CuNbO3 in R-3 / CAM-B3LYP / strong-absorption onset (α = 10 μm⁻¹): 5.207 eV / reflectance (589 nm): 18.22 % / refractive index at 589 nm: 2.490 / extinction coefficient at 589 nm: 0.000 / refractive index at 193 nm: 2.280 / extinction coefficient at 193 nm: 2.517